Task: estimate the LAK on r²SCAN geometries result for a Ga atom (with a share of the trapped electrons; neighbours O at 1.88, 1.90, 1.98 and 2.01 Å; nearest metal In at 2.62 Å; 4.37 Å from the defect) at interstitial H (charge -1; as a hydroxyl; nearest metals Ga at 2.2 Å, In at 2.5 Å, Zn at 2.6 Å, Ga at 2.7 Å and Ga at 2.8 Å) in amorphous phase of InGaZnO4 (3 K/ps quench) (remark: such values missed their lab check; a learned potential made the glass; it may ionize in a larger cell; metals trap two of the electrons, and in HSE06 such forms are almost never as stable as charge +1; includes a lasting rearrangement of the glass; the sign means little, as η is near 1).
Answer: C_Q(⁷¹Ga) 8.0 MHz and electric field gradient asymmetry parameter 0.95